Calculations on 1T-ZrTe2 (No. 164) with r2SCAN+D4, with independent particles yield a film's extinction coefficient k at 193 nm of 1.71 and a film's refractive index n at 193 nm of 1.67.